DFT results

compound & symmetry & theory & remark & average κ$_L$ at 300 K without isotope scattering (r2SCAN+U, phonon BTE) [W/m·K] \\
\hline
Ni$_{34}$Mn$_3$O$_{40}$ & I4/mmm & r2SCAN+U & without scattering by spins & 16.70 \\